| compound | space group | case | theory | remark | result |
|---|---|---|---|---|---|
| Sc2SiS | - | (11-20) film, about 7 Å thick ({110} on the underlying cubic axes), with Ga for the outermost Sc | PBEsol | - | mean distance to the closest neighbouring atom 2.511 Å; vertical height h between the lowest and highest atoms 5.903 Å; substituent–host NN distance in the slab 2.637 Å |
| TaNb2Mo3(010) surface | Amm2, no. 38 | 9.6 Å thick film | r²SCAN | - | mean distance to the closest neighbouring atom 2.603 Å; film thickness (nucleus to nucleus) 8.072 Å; minimum interatomic distance 2.406 Å |
| CrCoPt2(100) surface | I4/mmm, no. 139 | 3.7 Å thick film | r²SCAN | not the ground state | mean distance to the closest neighbouring atom 2.614 Å; film thickness (nucleus to nucleus) 2.460 Å; minimum interatomic distance 2.574 Å |
| Pt2SnBi | P-6m2 | (11-20) surface, 6.4 Å film | r²SCAN | - | mean distance to the closest neighbouring atom 2.693 Å; film thickness (nucleus to nucleus) 4.534 Å; minimum interatomic distance 2.645 Å |
| NaIrS2(11-20) surface | P-3m1, no. 164 | 9.1 Å thick film | r²SCAN | - | mean distance to the closest neighbouring atom 2.434 Å; film thickness (nucleus to nucleus) 7.535 Å; minimum interatomic distance 2.257 Å |
| MgBeZn2Te4 | P3m1 | (11-20) surface, 6.4 Å film | HSE06 | - | mean distance to the closest neighbouring atom 2.548 Å; film thickness (nucleus to nucleus) 4.951 Å; minimum interatomic distance 2.364 Å |
| Hf2NbC3(10-10) surface | P-3m1, no. 164 | 8.4 Å thick film | r²SCAN | - | mean distance to the closest neighbouring atom 2.145 Å; film thickness (nucleus to nucleus) 7.097 Å; minimum interatomic distance 2.043 Å |
| MgSc4PtCu2(10-10) surface | R-3m, no. 166 | 5.4 Å thick film | r²SCAN | - | mean distance to the closest neighbouring atom 2.673 Å; film thickness (nucleus to nucleus) 4.535 Å; minimum interatomic distance 2.523 Å |
| LuCu2Si2(100) surface | I4/mmm, no. 139 | 3.9 Å thick film | r²SCAN | - | mean distance to the closest neighbouring atom 2.442 Å; film thickness (nucleus to nucleus) 2.263 Å; minimum interatomic distance 2.336 Å |
| Ti2W | P21/m | (010) surface, 4.5 Å film | r²SCAN | - | mean distance to the closest neighbouring atom 2.570 Å; film thickness (nucleus to nucleus) 2.144 Å; minimum interatomic distance 2.511 Å |
| MgSO4(110) surface | I41/amd, no. 141 | 9.3 Å thick film | HSE06 | - | mean distance to the closest neighbouring atom 1.583 Å; film thickness (nucleus to nucleus) 8.777 Å; minimum interatomic distance 1.465 Å |
| CoNi2 | - | (0001)-cut slab, ≈12-Å-thick layer, film plane {111} in the underlying cubic frame, outermost Ni exchanged for Fe | PBEsol | - | mean distance to the closest neighbouring atom 2.445 Å; vertical height h between the lowest and highest atoms 10.09 Å; substituent–host NN distance in the slab 2.488 Å |
| InBSb2(11-20) surface | P3m1, no. 156 | 8.1 Å thick film | r²SCAN | - | mean distance to the closest neighbouring atom 2.411 Å; film thickness (nucleus to nucleus) 7.383 Å; minimum interatomic distance 2.241 Å |
| TaMoReSe6 | Cm | sheet, 1 layer | HSE06+D3 | - | mean distance to the closest neighbouring atom 2.508 Å; vertical height h between the lowest and highest atoms 3.362 Å; unit-cell parameter a 3.291 Å; b-axis lattice constant 17.07 Å |
| Ti4FeZn(110) surface | P4/mmm, no. 123 | 4.2 Å thick film | PBEsol | - | mean distance to the closest neighbouring atom 2.477 Å; film thickness (nucleus to nucleus) 2.190 Å; minimum interatomic distance 2.311 Å |
| InAl2NP2(100) surface | Imm2, no. 44 | 7.5 Å thick film | HSE06 | - | mean distance to the closest neighbouring atom 2.048 Å; film thickness (nucleus to nucleus) 6.294 Å; minimum interatomic distance 1.779 Å |
| BaAgBi(11-20) surface | P-6m2, no. 187 | 9.7 Å thick film | r²SCAN | - | mean distance to the closest neighbouring atom 2.998 Å; film thickness (nucleus to nucleus) 7.551 Å; minimum interatomic distance 2.740 Å |
| MgIr2Zn6 | R-3m | (11-20) surface, 14.6 Å film | r²SCAN | - | mean distance to the closest neighbouring atom 2.488 Å; film thickness (nucleus to nucleus) 13.48 Å; minimum interatomic distance 2.378 Å |
| Pd4Cu5(010) surface | Immm, no. 71 | 8.0 Å thick film | r²SCAN | - | mean distance to the closest neighbouring atom 2.534 Å; film thickness (nucleus to nucleus) 6.777 Å; minimum interatomic distance 2.430 Å |
| Ru3PtGeSi3 | - | (110) film, about 11 Å thick, with V for the outermost Si | PBEsol | - | mean distance to the closest neighbouring atom 2.451 Å; vertical height h between the lowest and highest atoms 9.171 Å; substituent–host NN distance in the slab 2.496 Å |
| La4YSe5(001) surface | I4/m, no. 87 | 6.0 Å thick film | r²SCAN | - | mean distance to the closest neighbouring atom 2.969 Å; film thickness (nucleus to nucleus) 3.497 Å; minimum interatomic distance 2.860 Å |
| ThRh2B2C(100) surface | I4/mmm, no. 139 | 3.8 Å thick film | r²SCAN | - | mean distance to the closest neighbouring atom 1.871 Å; film thickness (nucleus to nucleus) 1.924 Å; minimum interatomic distance 1.504 Å |
| La5Ir2Zn5 | - | (100) film, about 12 Å thick (on the ordered crystal's own axes), with Nd for the outermost La | PBEsol | - | mean distance to the closest neighbouring atom 2.683 Å; vertical height h between the lowest and highest atoms 10.54 Å |
| Ag2GeSSe2(100) surface | Cmc21, no. 36 | 6.1 Å thick film | HSE06 | - | mean distance to the closest neighbouring atom 2.408 Å; film thickness (nucleus to nucleus) 4.085 Å; minimum interatomic distance 2.303 Å |